DFT results

HSE06 predicts that In<sub>2</sub>GaBAs<sub>4</sub> (space group Pmm2) has a calculated E<sub>g</sub> of 0.59 eV.